Relaxed structures from a DFT study of Bi at the Σ5 (001) twist grain boundary in bcc Mo

They can include metastable forms and reference structures, such as a clean host or a free molecule. Learned potentials proposed many of the starting structures, and made any amorphous part.

A periodic cell (BiMo163), relaxed in r2SCAN with the first 32 atoms held:
164
Lattice="9.9636 0 0 0 9.9636 0 -1.9842 1.9842 26.1971" pbc="T T T"
Mo 8.542 0.077 0
Mo 5.398 1.915 0
Mo 3.56 5.059 0
Mo 0.416 6.897 0
Mo 2.547 2.244 0.391
Mo 6.412 4.729 0.389
Mo 7.529 7.226 0.391
Mo 1.431 9.711 0.389
Mo 3.637 0.346 1.726
Mo 0.344 1.646 1.73
Mo 8.619 5.328 1.726
Mo 5.326 6.629 1.73
Mo 7.367 2.426 1.924
Mo 4.48 3.487 1.946
Mo 1.596 4.55 1.923
Mo 2.384 7.408 1.924
Mo 9.462 8.469 1.946
Mo 6.578 9.532 1.923
Mo 4.986 2.981 24.251
Mo 1.066 5.079 24.274
Mo 3.925 5.868 24.273
Mo 0.004 7.963 24.251
Mo 6.049 10.062 24.274
Mo -1.057 10.85 24.273
Mo 1.845 2.138 24.471
Mo -1.837 3.827 24.467
Mo 6.827 7.12 24.471
Mo 3.145 8.81 24.467
Mo 6.228 4.914 25.808
Mo -1.239 6.03 25.807
Mo 1.246 9.896 25.808
Mo 3.743 11.012 25.807
Mo 8.488 0.496 3.412
Mo 5.455 1.498 3.407
Mo 2.483 2.454 3.393
Mo 9.464 3.488 3.4
Mo 6.479 4.523 3.391
Mo 3.506 5.478 3.415
Mo 0.474 6.479 3.407
Mo 7.465 7.436 3.395
Mo 4.481 8.468 3.403
Mo 1.498 9.504 3.389
Mo 3.486 0.49 4.935
Mo 0.492 1.508 4.933
Mo 8.467 5.472 4.936
Mo 5.474 6.488 4.934
Mo 7.466 2.493 4.974
Mo 4.483 3.488 4.992
Mo 1.497 4.486 4.982
Mo 2.486 7.475 4.978
Mo 9.464 8.47 4.989
Mo 6.478 9.466 4.984
Mo 8.466 0.496 6.54
Mo 5.472 1.498 6.536
Mo 2.487 2.496 6.534
Mo 9.462 3.489 6.528
Mo 6.469 4.491 6.529
Mo 0.492 6.478 6.54
Mo 7.47 7.473 6.54
Mo 4.483 8.469 6.533
Mo 1.487 9.473 6.529
Mo 3.488 5.479 6.553
Mo 0.49 1.499 8.074
Mo 7.472 2.497 8.09
Mo 4.481 3.475 8.139
Mo 1.491 4.498 8.136
Mo 8.458 5.49 8.089
Mo 5.471 6.475 8.084
Mo 2.493 7.471 8.091
Mo -0.5 8.464 8.12
Mo 6.472 9.473 8.143
Mo 3.478 10.464 8.078
Mo -0.491 3.493 9.646
Mo 1.479 9.452 9.634
Mo 5.475 1.501 9.654
Mo 2.492 2.532 9.67
Mo 6.454 4.491 9.66
Mo 3.474 5.447 9.707
Mo 0.495 6.472 9.672
Mo 7.487 7.518 9.695
Mo 4.507 8.453 9.668
Mo 8.458 10.43 9.67
Mo 0.478 1.554 11.087
Mo 5.496 6.471 11.142
Mo 2.602 7.495 11.15
Mo 3.451 10.413 11.097
Mo 7.551 2.569 11.155
Mo 8.369 5.405 11.164
Mo -0.4 8.323 11.274
Mo 4.636 3.317 11.362
Mo 1.338 4.619 11.371
Mo 6.289 9.633 11.4
Mo 2.417 2.712 12.694
Mo 3.563 5.19 12.706
Mo 7.421 7.729 12.715
Mo 8.428 10.269 12.693
Mo -0.53 3.164 13.041
Mo 6.412 4.91 13.101
Bi 1.347 9.813 13.098
Mo 4.664 7.934 13.158
Mo 6.692 2.062 13.488
Mo -0.739 5.926 13.479
Mo 1.806 6.928 13.499
Mo 4.206 10.885 13.501
Mo 4.823 3.133 14.835
Mo 1.162 4.796 14.8
Mo 6.113 9.807 14.825
Mo -0.138 8.064 14.922
Mo 4.068 6.053 15.04
Mo 6.906 6.872 15.033
Mo -0.97 11.07 15.044
Mo 1.949 1.952 15.1
Mo 7.97 3.999 15.056
Mo 3.05 8.943 15.109
Mo 6.947 1.976 16.49
Mo -0.011 3.009 16.529
Mo 2.998 3.977 16.537
Mo 5.99 4.956 16.536
Mo -0.947 5.989 16.503
Mo 1.965 6.961 16.526
Mo 4.992 7.975 16.549
Mo 7.97 8.96 16.521
Mo 4.03 10.958 16.527
Mo 0.987 9.945 16.561
Mo 1.999 1.98 18.12
Mo 4.973 2.983 18.056
Mo 7.973 3.974 18.114
Mo 1.009 4.975 18.055
Mo 3.998 5.975 18.107
Mo 6.988 6.96 18.108
Mo 0 7.966 18.076
Mo 2.998 8.957 18.124
Mo 5.996 9.958 18.06
Mo -0.993 10.958 18.105
Mo 6.979 1.99 19.643
Mo 0.005 2.985 19.663
Mo 2.997 3.974 19.659
Mo 5.989 4.971 19.669
Mo -0.992 5.972 19.656
Mo 1.996 6.967 19.655
Mo 4.989 7.964 19.669
Mo 7.977 8.958 19.656
Mo 1.008 9.953 19.669
Mo 3.995 10.952 19.663
Mo 4.988 2.984 21.204
Mo 1.001 4.98 21.211
Mo 3.991 5.967 21.222
Mo 0.007 7.965 21.207
Mo 5.986 9.963 21.213
Mo -0.99 10.951 21.218
Mo 1.99 1.988 21.262
Mo 7.988 3.976 21.263
Mo 6.972 6.969 21.26
Mo 3.007 8.957 21.265
Mo 6.978 2.007 22.782
Mo 0.005 2.983 22.795
Mo 2.997 3.957 22.79
Mo 6.022 4.98 22.806
Mo -1.028 5.967 22.802
Mo 1.996 6.989 22.786
Mo 4.988 7.965 22.797
Mo 7.979 8.939 22.79
Mo 1.039 9.962 22.807
Mo 3.953 10.948 22.804

A periodic cell (BiMo163), relaxed in r2SCAN with the first 32 atoms held:
164
Lattice="9.9636 0 0 0 9.9636 0 -1.9842 1.9842 26.1971" pbc="T T T"
Mo 8.542 0.077 0
Mo 5.398 1.915 0
Mo 3.56 5.059 0
Mo 0.416 6.897 0
Mo 2.547 2.244 0.391
Mo 6.412 4.729 0.389
Mo 7.529 7.226 0.391
Mo 1.431 9.711 0.389
Mo 3.637 0.346 1.726
Mo 0.344 1.646 1.73
Mo 8.619 5.328 1.726
Mo 5.326 6.629 1.73
Mo 7.367 2.426 1.924
Mo 4.48 3.487 1.946
Mo 1.596 4.55 1.923
Mo 2.384 7.408 1.924
Mo 9.462 8.469 1.946
Mo 6.578 9.532 1.923
Mo 4.986 2.981 24.251
Mo 1.066 5.079 24.274
Mo 3.925 5.868 24.273
Mo 0.004 7.963 24.251
Mo 6.049 10.062 24.274
Mo -1.057 10.85 24.273
Mo 1.845 2.138 24.471
Mo -1.837 3.827 24.467
Mo 6.827 7.12 24.471
Mo 3.145 8.81 24.467
Mo 6.228 4.914 25.808
Mo -1.239 6.03 25.807
Mo 1.246 9.896 25.808
Mo 3.743 11.012 25.807
Mo 8.488 0.492 3.413
Mo 5.457 1.496 3.407
Mo 2.484 2.451 3.396
Mo 9.463 3.485 3.403
Mo 6.479 4.519 3.389
Mo 3.506 5.476 3.411
Mo 0.474 6.477 3.408
Mo 7.465 7.432 3.393
Mo 4.482 8.467 3.402
Mo 1.498 9.504 3.389
Mo 3.487 0.484 4.939
Mo 0.495 1.502 4.934
Mo 8.471 5.466 4.934
Mo 5.476 6.482 4.934
Mo 7.469 2.486 4.976
Mo 4.484 3.482 4.991
Mo 1.499 4.479 4.984
Mo 2.486 7.468 4.975
Mo 9.467 8.465 4.993
Mo 6.48 9.461 4.981
Mo 5.477 1.491 6.54
Mo 2.49 2.484 6.545
Mo -0.493 3.48 6.533
Mo 6.477 4.481 6.524
Mo 3.491 5.468 6.542
Mo 0.498 6.471 6.536
Mo 7.476 7.468 6.532
Mo 4.488 8.462 6.534
Mo 1.492 9.465 6.527
Mo 8.471 10.455 6.549
Mo 0.501 1.494 8.084
Mo 7.481 2.477 8.096
Mo 4.486 3.467 8.139
Mo 1.497 4.49 8.138
Mo 8.466 5.47 8.083
Mo 5.481 6.469 8.074
Mo 2.495 7.467 8.085
Mo -0.496 8.456 8.145
Mo 6.477 9.464 8.118
Mo 3.481 10.459 8.085
Mo 6.469 4.473 9.642
Mo 4.498 8.479 9.642
Mo 5.482 1.496 9.671
Mo 2.503 2.518 9.704
Mo -0.476 3.475 9.666
Mo 3.485 5.433 9.675
Mo 0.502 6.467 9.653
Mo 7.482 7.499 9.666
Mo 1.471 9.477 9.66
Mo 8.452 10.41 9.699
Mo 0.482 1.495 11.141
Mo 5.5 6.412 11.088
Mo 2.526 7.514 11.095
Mo 7.571 2.561 11.162
Mo 8.388 5.397 11.158
Mo 3.373 10.431 11.154
Mo 6.376 9.606 11.278
Mo 4.644 3.342 11.37
Mo 1.339 4.652 11.367
Mo -0.307 8.296 11.398
Mo 2.416 2.778 12.701
Mo 3.566 5.25 12.696
Mo 7.516 7.662 12.689
Mo 8.522 10.201 12.715
Mo 6.508 4.808 13.05
Mo -0.43 3.055 13.099
Bi 4.634 8.115 13.098
Mo 1.316 9.999 13.164
Mo 4.178 1.038 13.5
Mo 6.723 2.041 13.476
Mo -0.709 5.904 13.489
Mo 1.778 7.043 13.497
Mo 4.824 3.163 14.807
Mo 1.16 4.829 14.829
Mo -0.128 8.118 14.83
Mo 6.122 9.866 14.917
Mo 1.918 1.912 15.039
Mo 6.955 6.857 15.042
Mo -0.922 11.053 15.033
Mo 7.978 3.965 15.055
Mo 4.033 6.011 15.098
Mo 2.933 8.986 15.107
Mo 6.931 1.974 16.499
Mo -0.005 3.008 16.53
Mo 2.987 3.987 16.537
Mo 5.995 4.955 16.533
Mo -0.964 5.987 16.495
Mo 1.953 6.969 16.523
Mo 7.978 8.967 16.52
Mo 4.018 10.965 16.53
Mo 4.998 7.981 16.554
Mo 0.992 9.953 16.552
Mo 1.988 1.987 18.114
Mo 4.975 2.989 18.052
Mo 7.976 3.986 18.114
Mo 1.009 4.982 18.06
Mo 3.987 5.98 18.112
Mo 6.978 6.966 18.112
Mo -0.014 7.97 18.057
Mo 2.987 8.967 18.123
Mo 5.983 9.962 18.079
Mo -1.003 10.964 18.1
Mo 6.974 1.991 19.648
Mo -0.002 2.99 19.663
Mo 2.989 3.982 19.659
Mo 5.982 4.975 19.669
Mo -0.998 5.974 19.652
Mo 1.986 6.975 19.654
Mo 4.981 7.972 19.662
Mo 7.974 8.961 19.655
Mo 1 9.961 19.673
Mo 3.986 10.96 19.664
Mo 4.984 2.986 21.203
Mo 0.997 4.982 21.213
Mo 3.985 5.97 21.221
Mo 0.001 7.967 21.206
Mo 5.979 9.965 21.215
Mo -0.996 10.952 21.22
Mo 1.985 1.991 21.262
Mo 7.983 3.979 21.263
Mo 6.965 6.97 21.258
Mo 3.001 8.96 21.264
Mo 6.975 2.008 22.785
Mo 0.003 2.984 22.796
Mo 2.995 3.958 22.79
Mo 6.021 4.981 22.807
Mo -1.031 5.968 22.801
Mo 1.994 6.989 22.786
Mo 4.985 7.965 22.796
Mo 7.976 8.94 22.79
Mo 1.036 9.962 22.807
Mo 3.951 10.948 22.804

A periodic cell (BiMo163), relaxed in r2SCAN with the first 32 atoms held:
164
Lattice="9.9636 0 0 0 9.9636 0 -1.9842 1.9842 26.1971" pbc="T T T"
Mo 8.542 0.077 0
Mo 5.398 1.915 0
Mo 3.56 5.059 0
Mo 0.416 6.897 0
Mo 2.547 2.244 0.391
Mo 6.412 4.729 0.389
Mo 7.529 7.226 0.391
Mo 1.431 9.711 0.389
Mo 3.637 0.346 1.726
Mo 0.344 1.646 1.73
Mo 8.619 5.328 1.726
Mo 5.326 6.629 1.73
Mo 7.367 2.426 1.924
Mo 4.48 3.487 1.946
Mo 1.596 4.55 1.923
Mo 2.384 7.408 1.924
Mo 9.462 8.469 1.946
Mo 6.578 9.532 1.923
Mo 4.986 2.981 24.251
Mo 1.066 5.079 24.274
Mo 3.925 5.868 24.273
Mo 0.004 7.963 24.251
Mo 6.049 10.062 24.274
Mo -1.057 10.85 24.273
Mo 1.845 2.138 24.471
Mo -1.837 3.827 24.467
Mo 6.827 7.12 24.471
Mo 3.145 8.81 24.467
Mo 6.228 4.914 25.808
Mo -1.239 6.03 25.807
Mo 1.246 9.896 25.808
Mo 3.743 11.012 25.807
Mo 8.49 0.496 3.41
Mo 5.456 1.496 3.4
Mo 2.481 2.452 3.391
Mo 9.465 3.488 3.401
Mo 6.482 4.522 3.385
Mo 3.506 5.479 3.409
Mo 0.474 6.479 3.404
Mo 7.468 7.435 3.392
Mo 4.481 8.468 3.399
Mo 1.496 9.504 3.389
Mo 3.486 0.487 4.935
Mo 0.496 1.505 4.946
Mo 8.468 5.474 4.944
Mo 5.476 6.49 4.932
Mo 7.471 2.493 4.974
Mo 4.483 3.487 4.99
Mo 1.495 4.484 4.987
Mo 2.484 7.471 4.983
Mo 9.469 8.47 4.995
Mo 6.484 9.466 4.984
Mo 5.477 1.493 6.508
Mo 2.488 2.495 6.524
Mo -0.495 3.49 6.54
Mo 6.473 4.487 6.508
Mo 3.488 5.482 6.533
Mo 0.498 6.482 6.537
Mo 7.475 7.468 6.54
Mo 4.487 8.467 6.531
Mo 1.492 9.475 6.531
Mo 8.47 10.457 6.548
Mo 0.511 1.504 8.098
Mo 7.482 2.493 8.084
Mo 4.467 3.498 8.111
Mo 1.481 4.5 8.149
Mo 8.451 5.485 8.098
Mo 5.477 6.486 8.079
Mo 2.504 7.461 8.11
Mo -0.489 8.461 8.147
Mo 6.486 9.465 8.124
Mo 3.476 10.46 8.082
Mo 5.496 1.447 9.543
Mo 6.466 4.503 9.601
Mo 2.481 2.533 9.665
Mo -0.48 3.491 9.681
Mo 3.462 5.467 9.679
Mo 0.482 6.481 9.659
Mo 7.484 7.529 9.698
Mo 4.51 8.473 9.668
Mo 1.487 9.468 9.673
Mo 8.476 10.426 9.708
Mo 0.515 1.505 11.143
Mo 5.475 6.505 11.132
Mo 7.633 2.525 11.17
Mo 8.328 5.406 11.171
Mo 2.602 7.569 11.175
Mo 3.381 10.398 11.188
Mo 1.261 4.702 11.384
Mo -0.308 8.289 11.378
Mo 6.285 9.632 11.388
Bi 4.866 3.111 11.648
Mo 2.345 2.764 12.725
Mo 3.511 5.278 12.717
Mo 7.417 7.749 12.692
Mo 8.551 10.183 12.693
Mo -0.372 3.035 13.139
Mo 4.593 8.012 13.113
Mo 1.359 9.947 13.162
Mo 6.326 5.054 13.274
Mo -0.78 5.906 13.472
Mo 1.746 7.053 13.479
Mo 6.831 1.998 13.558
Mo 4.198 10.81 13.559
Mo 1.123 4.86 14.837
Mo -0.15 8.094 14.845
Mo 4.88 3.073 14.909
Mo 6.136 9.798 14.858
Mo 1.935 1.902 15.032
Mo 4.03 6.059 15.024
Mo 6.925 6.879 15.048
Mo -0.924 11.032 15.046
Mo 7.974 3.983 15.051
Mo 2.981 8.953 15.051
Mo 6.948 1.984 16.535
Mo -0.002 3.005 16.526
Mo 2.992 3.98 16.501
Mo 5.984 4.955 16.546
Mo -0.957 5.972 16.517
Mo 1.955 6.963 16.508
Mo 4.975 7.977 16.53
Mo 7.979 8.96 16.532
Mo 1.004 9.938 16.53
Mo 4.024 10.953 16.535
Mo 1.997 1.982 18.106
Mo 4.975 2.984 18.066
Mo 7.976 3.975 18.117
Mo 1.01 4.973 18.059
Mo 3.989 5.972 18.096
Mo 6.978 6.96 18.111
Mo -0.006 7.965 18.059
Mo 2.989 8.957 18.111
Mo 5.99 9.952 18.068
Mo -0.989 10.953 18.104
Mo 6.976 1.987 19.657
Mo 0.004 2.983 19.664
Mo 2.993 3.974 19.65
Mo 5.986 4.971 19.672
Mo -0.992 5.97 19.66
Mo 1.994 6.968 19.65
Mo 4.984 7.964 19.664
Mo 7.976 8.956 19.662
Mo 1.005 9.953 19.667
Mo 3.99 10.952 19.664
Mo 4.985 2.982 21.206
Mo 1.001 4.978 21.211
Mo 3.988 5.967 21.217
Mo 0.005 7.963 21.203
Mo 5.983 9.961 21.213
Mo -0.992 10.948 21.22
Mo 1.987 1.986 21.257
Mo 7.986 3.975 21.262
Mo 6.969 6.968 21.261
Mo 3.004 8.956 21.26
Mo 6.977 2.006 22.786
Mo 0.005 2.982 22.796
Mo 2.996 3.957 22.788
Mo 6.021 4.98 22.807
Mo -1.029 5.966 22.803
Mo 1.994 6.988 22.786
Mo 4.986 7.963 22.795
Mo 7.978 8.938 22.792
Mo 1.04 9.961 22.806
Mo 3.952 10.947 22.803

A periodic cell (BiMo163), relaxed in r2SCAN with the first 32 atoms held:
164
Lattice="9.9636 0 0 0 9.9636 0 -1.9842 1.9842 26.1971" pbc="T T T"
Mo 8.542 0.077 0
Mo 5.398 1.915 0
Mo 3.56 5.059 0
Mo 0.416 6.897 0
Mo 2.547 2.244 0.391
Mo 6.412 4.729 0.389
Mo 7.529 7.226 0.391
Mo 1.431 9.711 0.389
Mo 3.637 0.346 1.726
Mo 0.344 1.646 1.73
Mo 8.619 5.328 1.726
Mo 5.326 6.629 1.73
Mo 7.367 2.426 1.924
Mo 4.48 3.487 1.946
Mo 1.596 4.55 1.923
Mo 2.384 7.408 1.924
Mo 9.462 8.469 1.946
Mo 6.578 9.532 1.923
Mo 4.986 2.981 24.251
Mo 1.066 5.079 24.274
Mo 3.925 5.868 24.273
Mo 0.004 7.963 24.251
Mo 6.049 10.062 24.274
Mo -1.057 10.85 24.273
Mo 1.845 2.138 24.471
Mo -1.837 3.827 24.467
Mo 6.827 7.12 24.471
Mo 3.145 8.81 24.467
Mo 6.228 4.914 25.808
Mo -1.239 6.03 25.807
Mo 1.246 9.896 25.808
Mo 3.743 11.012 25.807
Mo 8.49 0.496 3.408
Mo 5.456 1.496 3.4
Mo 2.483 2.451 3.392
Mo 9.465 3.486 3.401
Mo 6.481 4.521 3.388
Mo 3.505 5.476 3.411
Mo 0.475 6.478 3.405
Mo 7.468 7.432 3.39
Mo 4.482 8.467 3.398
Mo 1.497 9.503 3.389
Mo 3.484 0.486 4.934
Mo 0.493 1.504 4.945
Mo 8.472 5.47 4.944
Mo 5.478 6.482 4.933
Mo 7.47 2.493 4.975
Mo 4.479 3.482 4.991
Mo 1.496 4.481 4.987
Mo 2.489 7.467 4.983
Mo 9.47 8.467 4.994
Mo 6.482 9.462 4.983
Mo 5.474 1.494 6.509
Mo 2.491 2.49 6.54
Mo 9.468 3.478 6.535
Mo 6.472 4.485 6.526
Mo 3.485 5.479 6.547
Mo 0.491 6.469 6.537
Mo 7.473 7.464 6.526
Mo 4.487 8.465 6.514
Mo 1.49 9.464 6.535
Mo 8.473 10.451 6.531
Mo 0.482 1.484 8.099
Mo 7.482 2.49 8.089
Mo 4.476 3.483 8.125
Mo 1.487 4.486 8.143
Mo 8.454 5.489 8.103
Mo 5.478 6.466 8.079
Mo 2.505 7.465 8.104
Mo -0.484 8.448 8.15
Mo 6.494 9.452 8.108
Mo 3.476 10.457 8.078
Mo 5.463 1.54 9.546
Mo 4.498 8.447 9.61
Mo 2.485 2.523 9.703
Mo -0.488 3.483 9.679
Mo 6.452 4.477 9.662
Mo 3.478 5.419 9.7
Mo 0.514 6.469 9.659
Mo 7.498 7.481 9.674
Mo 1.48 9.459 9.676
Mo 8.481 10.416 9.665
Mo 0.483 1.482 11.144
Mo 5.486 6.443 11.133
Mo 7.576 2.547 11.183
Mo 8.357 5.38 11.177
Mo 2.629 7.54 11.166
Mo 3.327 10.422 11.175
Mo 4.671 3.321 11.381
Mo 1.307 4.661 11.38
Mo -0.264 8.248 11.379
Bi 6.099 9.84 11.652
Mo 2.41 2.767 12.693
Mo 3.546 5.201 12.697
Mo 7.449 7.67 12.718
Mo 8.622 10.186 12.725
Mo 6.379 4.93 13.106
Mo 1.382 9.908 13.134
Mo -0.361 3.007 13.156
Mo 4.636 7.897 13.269
Mo -0.739 5.9 13.482
Mo 1.782 7.046 13.471
Mo 6.766 2.142 13.557
Mo 4.137 10.954 13.564
Mo 1.156 4.85 14.839
Mo -0.121 8.089 14.841
Mo 4.83 3.151 14.863
Mo 6.088 9.87 14.906
Mo 1.926 1.914 15.045
Mo 4.044 6.069 15.048
Mo 6.938 6.885 15.023
Mo -0.932 11.045 15.03
Mo 7.989 3.996 15.052
Mo 2.995 8.966 15.053
Mo 6.943 1.992 16.529
Mo 0 3.009 16.525
Mo 2.989 3.986 16.534
Mo 5.993 4.969 16.535
Mo -0.95 5.983 16.512
Mo 1.96 6.974 16.513
Mo 4.983 7.992 16.541
Mo 7.975 8.964 16.502
Mo 1.005 9.942 16.531
Mo 4.018 10.963 16.54
Mo 1.996 1.989 18.111
Mo 4.977 2.995 18.064
Mo 7.979 3.985 18.111
Mo 1.008 4.981 18.061
Mo 3.992 5.983 18.104
Mo 6.981 6.971 18.104
Mo -0.007 7.973 18.056
Mo 2.992 8.967 18.117
Mo 5.992 9.963 18.068
Mo -0.991 10.961 18.098
Mo 6.975 1.994 19.655
Mo 0.003 2.99 19.661
Mo 2.993 3.981 19.662
Mo 5.987 4.979 19.669
Mo -0.992 5.978 19.659
Mo 1.994 6.976 19.652
Mo 4.986 7.971 19.667
Mo 7.976 8.962 19.65
Mo 1.003 9.959 19.67
Mo 3.989 10.959 19.666
Mo 4.987 2.989 21.205
Mo 1.001 4.984 21.21
Mo 3.989 5.972 21.221
Mo 0.005 7.969 21.204
Mo 5.984 9.966 21.213
Mo -0.992 10.953 21.217
Mo 1.987 1.991 21.261
Mo 7.986 3.979 21.26
Mo 6.971 6.973 21.257
Mo 3.005 8.962 21.262
Mo 6.977 2.008 22.786
Mo 0.004 2.985 22.794
Mo 2.997 3.958 22.792
Mo 6.023 4.983 22.807
Mo -1.028 5.968 22.803
Mo 1.995 6.99 22.786
Mo 4.987 7.967 22.797
Mo 7.979 8.94 22.788
Mo 1.039 9.963 22.807
Mo 3.951 10.95 22.804

A periodic cell (BiMo163), relaxed in r2SCAN with the first 32 atoms held:
164
Lattice="9.9636 0 0 0 9.9636 0 -1.9842 1.9842 26.1971" pbc="T T T"
Mo 8.542 0.077 0
Mo 5.398 1.915 0
Mo 3.56 5.059 0
Mo 0.416 6.897 0
Mo 2.547 2.244 0.391
Mo 6.412 4.729 0.389
Mo 7.529 7.226 0.391
Mo 1.431 9.711 0.389
Mo 3.637 0.346 1.726
Mo 0.344 1.646 1.73
Mo 8.619 5.328 1.726
Mo 5.326 6.629 1.73
Mo 7.367 2.426 1.924
Mo 4.48 3.487 1.946
Mo 1.596 4.55 1.923
Mo 2.384 7.408 1.924
Mo 9.462 8.469 1.946
Mo 6.578 9.532 1.923
Mo 4.986 2.981 24.251
Mo 1.066 5.079 24.274
Mo 3.925 5.868 24.273
Mo 0.004 7.963 24.251
Mo 6.049 10.062 24.274
Mo -1.057 10.85 24.273
Mo 1.845 2.138 24.471
Mo -1.837 3.827 24.467
Mo 6.827 7.12 24.471
Mo 3.145 8.81 24.467
Mo 6.228 4.914 25.808
Mo -1.239 6.03 25.807
Mo 1.246 9.896 25.808
Mo 3.743 11.012 25.807
Mo 8.488 0.499 3.41
Mo 5.455 1.498 3.401
Mo 2.483 2.453 3.391
Mo 9.465 3.49 3.398
Mo 6.479 4.523 3.387
Mo 3.507 5.48 3.41
Mo 0.475 6.48 3.402
Mo 7.464 7.438 3.389
Mo 4.481 8.472 3.399
Mo 1.498 9.506 3.385
Mo 3.486 0.494 4.94
Mo 0.495 1.508 4.932
Mo 8.467 5.473 4.93
Mo 5.475 6.491 4.936
Mo 7.47 2.493 4.975
Mo 4.485 3.491 4.993
Mo 1.5 4.485 4.987
Mo 2.487 7.476 4.972
Mo 9.465 8.472 4.99
Mo 6.478 9.47 4.982
Mo 8.471 0.5 6.549
Mo 5.474 1.502 6.525
Mo 2.488 2.497 6.535
Mo -0.494 3.492 6.524
Mo 6.468 4.495 6.524
Mo 3.488 5.478 6.543
Mo 0.493 6.481 6.513
Mo 7.471 7.479 6.534
Mo 4.489 8.47 6.53
Mo 1.492 9.477 6.519
Mo 0.495 1.505 8.078
Mo 7.491 2.499 8.09
Mo 4.485 3.489 8.143
Mo 1.499 4.496 8.148
Mo 8.456 5.489 8.078
Mo 5.475 6.483 8.077
Mo 2.51 7.491 8.087
Mo -0.505 8.477 8.128
Mo 6.466 9.477 8.134
Mo 3.47 10.481 8.089
Mo 5.495 1.496 9.613
Mo -0.48 3.505 9.647
Mo 6.45 4.496 9.636
Mo 0.496 6.516 9.561
Mo 1.462 9.467 9.645
Mo 2.497 2.529 9.656
Mo 3.475 5.465 9.695
Mo 7.481 7.532 9.685
Mo 4.509 8.487 9.663
Mo 8.446 10.412 9.702
Mo 0.432 1.442 11.097
Mo 5.497 6.49 11.131
Mo 7.567 2.587 11.162
Mo 8.355 5.419 11.155
Mo 2.618 7.593 11.183
Mo 3.369 10.387 11.172
Mo 4.786 3.229 11.341
Mo -0.242 8.212 11.417
Mo 6.257 9.683 11.398
Mo 1.042 5.116 11.589
Bi 2.326 2.84 12.649
Mo 3.639 5.278 12.579
Mo 7.406 7.766 12.665
Mo 8.527 10.185 12.699
Mo -0.571 3.11 13.019
Mo 6.378 4.932 13.173
Mo 4.687 7.959 13.219
Mo 1.341 9.929 13.197
Mo 6.736 2.04 13.483
Mo -0.827 5.962 13.53
Mo 1.808 7.021 13.503
Mo 4.226 10.826 13.505
Mo -0.113 8.1 14.845
Mo 6.123 9.815 14.843
Mo 4.887 3.07 14.904
Mo 1.077 4.888 14.923
Mo 4.032 6.014 14.99
Mo 6.933 6.878 15.043
Mo 2.998 8.936 15.026
Mo -0.946 11.039 15.037
Mo 1.953 1.879 15.143
Mo 7.963 3.973 15.058
Mo 6.939 1.977 16.513
Mo 0 2.994 16.524
Mo 2.997 3.977 16.528
Mo 5.98 4.951 16.532
Mo -0.958 5.97 16.536
Mo 1.966 6.949 16.516
Mo 4.979 7.961 16.515
Mo 7.983 8.958 16.522
Mo 1.011 9.929 16.533
Mo 4.02 10.94 16.532
Mo 1.996 1.968 18.129
Mo 4.975 2.973 18.078
Mo 7.972 3.969 18.119
Mo 1.005 4.961 18.087
Mo 3.989 5.96 18.091
Mo 6.974 6.956 18.108
Mo -0.009 7.954 18.061
Mo 2.995 8.946 18.107
Mo 5.993 9.945 18.062
Mo -0.989 10.947 18.102
Mo 6.971 1.978 19.655
Mo 0.001 2.977 19.666
Mo 2.995 3.967 19.66
Mo 5.989 4.967 19.67
Mo -0.993 5.97 19.666
Mo 1.997 6.962 19.655
Mo 4.987 7.957 19.659
Mo 7.973 8.951 19.656
Mo 1.001 9.945 19.669
Mo 3.987 10.942 19.665
Mo 4.986 2.977 21.21
Mo 1 4.975 21.219
Mo 3.988 5.963 21.218
Mo 0.006 7.959 21.205
Mo 5.983 9.955 21.212
Mo -0.994 10.943 21.22
Mo 1.986 1.981 21.264
Mo 7.985 3.97 21.264
Mo 6.97 6.964 21.26
Mo 3.005 8.952 21.262
Mo 6.976 2.004 22.786
Mo 0.005 2.979 22.798
Mo 2.997 3.956 22.791
Mo 6.022 4.979 22.807
Mo -1.03 5.964 22.803
Mo 1.995 6.986 22.787
Mo 4.986 7.962 22.793
Mo 7.978 8.937 22.788
Mo 1.04 9.959 22.807
Mo 3.952 10.946 22.804
